Computed values

At the DFT-r2SCAN level, BiLa2O2 in I4/mmm, No. 139 shows a cell volume per atom of 23.7 Å3/atom.